monoclinic HfO2 (space group P21/c), Br on O's site, on the O site with 3 Hf neighbours at a mean 2.08 Å, net spin 1 μB at charge +2 and 0 μB at charge +1 / r²SCAN (remark: it has rearranged away from the named sites; one charge is never the lowest (negative U); such values missed their lab check) / effective mode energy in charge state +2, one-dimensional +2/+1 configuration coordinate: 19 meV / relaxation energy in charge state +1, from the equilibrium geometry of charge state +2: 1.18 eV / Huang–Rhys factor on the q = +1 potential energy surface, starting from the q = +2 structure: 43 / effective mode energy in charge state +1, one-dimensional +2/+1 configuration coordinate: 23 meV / photoluminescence linewidth at 0 K for recombination of a conduction-band electron with the defect in charge state +2: 0.52 eV
beta-Si3N4, point defect Ag_Si, total magnetization (μB): 3 for q = 0, 2 for q = -1 / r²SCAN (remark: such values missed their lab check) / effective mode energy in charge state 0, one-dimensional 0/-1 configuration coordinate: 30 meV / relaxation energy in charge state -1, from the equilibrium geometry of charge state 0: 0.54 eV / Huang–Rhys factor on the q = -1 potential energy surface, starting from the q = 0 structure: 12 / effective mode energy in charge state -1, one-dimensional 0/-1 configuration coordinate: 32 meV / photoluminescence linewidth at 0 K for recombination of a conduction-band electron with the defect in charge state 0: 0.46 eV
low quartz (SiO2), (Mg_Si–H_i) defect complex, M_tot = 0 μ_B at q = +1, M_tot = 1 μ_B at q = 0, metastable state at q = 0 / r²SCAN (remark: it has rearranged away from the named sites; one vibration describes it poorly; such values missed their lab check) / effective mode energy in charge state +1, one-dimensional +1/0 configuration coordinate: 41 meV / Huang–Rhys factor on the q = 0 potential energy surface, starting from the q = +1 structure: 290 / effective mode energy in charge state 0, one-dimensional +1/0 configuration coordinate: 15 meV / photoluminescence linewidth at 0 K for recombination of a conduction-band electron with the defect in charge state +1: 1.00 eV
InGaZnO4 (space group P2/m), point defect Co_Ga, ordered cations, spin moment of 3 μB in the +1 charge state and 4 μB in the 0 charge state / HSE (remark: the spin is unsure; such values missed their lab check) / effective mode energy in charge state +1, one-dimensional +1/0 configuration coordinate: 41 meV / relaxation energy in charge state 0, from the equilibrium geometry of charge state +1: 1.02 eV / Huang–Rhys factor on the q = 0 potential energy surface, starting from the q = +1 structure: 22 / effective mode energy in charge state 0, one-dimensional +1/0 configuration coordinate: 42 meV / photoluminescence linewidth at 0 K for recombination of a conduction-band electron with the defect in charge state +1: 0.56 eV
diamond cubic Si (space group Fd-3m), (Zn_Si–H_i) defect complex, total magnetization (μB): 1 for q = 0, 0 for q = -1 / HSE (remark: such values missed their lab check) / effective mode energy in charge state 0, one-dimensional 0/-1 configuration coordinate: 24 meV / relaxation energy in charge state -1, from the equilibrium geometry of charge state 0: 0.15 eV / Huang–Rhys factor on the q = -1 potential energy surface, starting from the q = 0 structure: 5.3 / effective mode energy in charge state -1, one-dimensional 0/-1 configuration coordinate: 29 meV / photoluminescence linewidth at 0 K for recombination of a conduction-band electron with the defect in charge state 0: 0.16 eV